First-principles data

[VASP (PBE, half hole)] O-bridged dimer structure HO-Si-O-Si-CN: N 1s chemical shift = -0.90 eV, Si 2p core-level shift of the left atom = 1.43 eV, Si 2p binding energy shift of the right atom = 1.50 eV
[r2SCAN ΔSCF with a full core hole] surface of H2N-Si-Si-H dimer units: N 1s chemical shift = 0.00 eV, Si 2p core-level shift of the left atom = 0.61 eV, Si 2p binding energy shift of the right atom = 0.25 eV
[r2SCAN ΔSCF with a full core hole] NC–Si–NH–Si(NH)–F surface dimer under −1% strain: N 1s chemical shift = -0.90 eV, Si 2p core-level shift of the left atom = 1.32 eV
[r2SCAN ΔSCF with a full core hole] Si–CH2–Si dimer with HO on the left and NH2 on the right at +1% applied strain: N 1s chemical shift = 0.53 eV, Si 2p binding energy shift of the right atom = 0.99 eV